Simulation summary

Crystal & Symmetry & System & Functional & Remark & Result & experimental value \\
\hline
Cd$_3$Ga$_2$HfO$_8$ & P1 & - & HISS & - & calculated widest gap near the Fermi level 3.621 eV; calculated gap between filled and empty levels 3.621 eV & - \\
2H-ScCuO$_2$ & P6$_3$/mmc & Ga atom occupying a Cu lattice site (Ga$_\text{Cu}$), substitution level 1/8 & r2SCAN & - & calculated widest gap near the Fermi level 1.150 eV; calculated gap between filled and empty levels 1.150 eV & undoped ScCuO2 (phase not stated): optical gap = 3.3 eV \\
BaV2O6 & C2/m & neutral O vacancy (site 2 of 3), 27-atom cell & DD-r²SCANH & doubtful & calculated widest gap near the Fermi level 2.889 eV & - \\
Cs2LiAlCl6 & P-3m1 & Sn substituting for Al, 16.7% Sn & PBEsol & - & calculated widest gap near the Fermi level 2.719 eV; calculated gap between filled and empty levels 0.232 eV & - \\